Calculated properties

Task: estimate the r²SCAN+rVV10 result for the reaction O-AlMeCl* + O3 → O-AlCl(OOOMe)* (oxidant's insertion; following O-H* + AlMe2Cl → O-AlMeCl* + CH4; the grafted Al is bonded to one O and two OH of the surface) on hydroxylated α-Al2O3(0001) surface (15.3 bridging OH nm⁻²) (1.37 nm² supercell) (remark: not checked against measurements; a barrierless path may exist; a higher saddle may lie on the way; its electronic state is in doubt; one determinant describes ozone poorly; the saddle covers only a later part of the step).
Answer: E_act, measured from the start of the reaction coordinate 0.11 eV

Task: estimate the DFT-r2SCAN result for the B-N pair (interstitial B and interstitial N) in Ru (space group P63/mmc) (96-site supercell) (remark: not checked against measurements; may not be converged with the cell's size; may not be converged with the k-mesh; only an order of magnitude, with no vibrational entropy).
Answer: log₁₀ K_eq for the pairing reaction X + Y ⇌ XY at 100 °C (dilute limit, concentrations normalized per host atom) 0.7 and log₁₀ K_eq for the pairing reaction X + Y ⇌ XY at 400 °C (dilute limit, concentrations normalized per host atom) 0.5